gaseous YCl2(OSiMe3), name: dichloro(trimethylsiloxo)yttrium by binary-encounter-Bethe (BEB) theory on G0W0 levels//ωB97X-D3(BJ) (remark: not checked against measurements) -> σ_max (total electron-impact ionization) 25.7 Å², peak position of the electron-impact ionization cross section 70 eV
gaseous BMe2(OSiMe3), name: dimethyl(trimethylsiloxy)borane by binary-encounter-Bethe (BEB) theory on G0W0 levels//ωB97X-D3(BJ) (remark: this method missed its lab check) -> σ_max (total electron-impact ionization) 22.7 Å²
gaseous TaOCl3, name: trichlorooxotantalum by binary-encounter-Bethe (BEB) theory on G0W0 levels//ωB97X-D3(BJ) (remark: not checked against measurements) -> σ_max (total electron-impact ionization) 15.1 Å², peak position of the electron-impact ionization cross section 76 eV
gaseous SnOCl, name: chlorooxotin by binary-encounter-Bethe (BEB) theory on G0W0 levels//ωB97X-D3(BJ) (remark: this method missed its lab check) -> σ_max (total electron-impact ionization) 8.92 Å²
gaseous Mo(CF3)Cl5, name: pentachloro(trifluoromethyl)molybdenum by binary-encounter-Bethe (BEB) theory on G0W0 levels//ωB97X-D3(BJ) (remark: not checked against measurements) -> σ_max (total electron-impact ionization) 26.3 Å², peak position of the electron-impact ionization cross section 78 eV
gaseous BHCl2, name: dichloroborane by binary-encounter-Bethe (BEB) theory on G0W0 levels//ωB97X-D3(BJ) (remark: this method missed its lab check) -> σ_max (total electron-impact ionization) 8.74 Å²
gaseous MoO2(OMe)2, name: dimethoxodioxomolybdenum by binary-encounter-Bethe (BEB) theory on G0W0 levels//ωB97X-D3(BJ) (remark: not checked against measurements) -> σ_max (total electron-impact ionization) 16.9 Å², peak position of the electron-impact ionization cross section 88 eV
gaseous SiMe3(dmp), name: (3-dimethylaminopropyl)trimethylsilane by binary-encounter-Bethe (BEB) theory on Hartree-Fock orbitals with an ωB97M-V threshold (remark: this method missed its lab check) -> σ_max (total electron-impact ionization) 27.4 Å²
gaseous SrF2, name: strontium difluoride by binary-encounter-Bethe (BEB) theory on Hartree-Fock orbitals with an ωB97M-V threshold (remark: this method missed its lab check) -> σ_max (total electron-impact ionization) 5.64 Å²
gaseous AlCl2(NEt2), name: dichloro(diethylamido)aluminium by binary-encounter-Bethe (BEB) theory on Hartree-Fock orbitals with an ωB97M-V threshold (remark: this method missed its lab check) -> σ_max (total electron-impact ionization) 21.0 Å²
gaseous CH3CF2CH3, name: 2,2-difluoropropane by binary-encounter-Bethe (BEB) theory on G0W0 levels//ωB97X-D3(BJ) (remark: this method missed its lab check) -> σ_max (total electron-impact ionization) 9.74 Å²
gaseous SnMe2(OMe)2, name: dimethoxodimethyltin by binary-encounter-Bethe (BEB) theory on G0W0 levels//ωB97X-D3(BJ) (remark: this method missed its lab check) -> σ_max (total electron-impact ionization) 20.0 Å²
gaseous MoHCl, name: chlorohydridomolybdenum by binary-encounter-Bethe (BEB) theory on G0W0 levels//ωB97X-D3(BJ) (remark: not checked against measurements) -> σ_max (total electron-impact ionization) 10.4 Å², peak position of the electron-impact ionization cross section 64 eV
gaseous MgClI, name: chloroiodomagnesium by binary-encounter-Bethe (BEB) theory on G0W0 levels//ωB97X-D3(BJ) (remark: this method missed its lab check) -> σ_max (total electron-impact ionization) 11.7 Å²
gaseous Co(NMe2)2, name: bis(dimethylamido)cobalt by binary-encounter-Bethe (BEB) theory on G0W0 levels//ωB97X-D3(BJ) (remark: not checked against measurements) -> σ_max (total electron-impact ionization) 21.8 Å², peak position of the electron-impact ionization cross section 78 eV
gaseous SiFBr, name: bromofluorosilylene by binary-encounter-Bethe (BEB) theory on G0W0 levels//ωB97X-D3(BJ) (remark: this method missed its lab check) -> σ_max (total electron-impact ionization) 8.33 Å²
gaseous InF(OH), name: fluoro(hydroxo)indium by binary-encounter-Bethe (BEB) theory on Hartree-Fock orbitals with an ωB97M-V threshold (remark: this method missed its lab check) -> σ_max (total electron-impact ionization) 6.47 Å²